Computed values

tetragonal Hg2PaBr5 (mercury protactinium bromide) in I4/mmm / r2SCAN+rVV10 / distance between the nearest protactinium and bromine atoms 2.68 Å / Hg–Hg nearest-neighbor distance 2.86 Å
hexagonal V4InAlN2 (vanadium indium aluminum nitride) in P-6m2 / DFT (r2SCAN) / distance between the nearest vanadium and nitrogen atoms 2.01 Å / distance between the nearest vanadium and aluminum atoms 2.74 Å / distance between the nearest vanadium and indium atoms 2.90 Å
Pu2Br4Cl in R-3m / r2SCAN+rVV10 / distance between the nearest plutonium and chlorine atoms 2.74 Å / distance between the nearest plutonium and bromine atoms 3.05 Å
tetragonal Co4Y3B4C3 in I4/mmm / DFT (r2SCAN) / distance between the nearest boron and carbon atoms 1.50 Å / distance between the nearest cobalt and boron atoms 2.09 Å / distance between the nearest yttrium and carbon atoms 2.46 Å